First-principles data

Crystal	Space group	Functional	Volume [Å³/atom]
Zr10Si7	P-31m	r²SCAN	18.9
ZrPdAgIn	F-43m	r²SCAN	18.5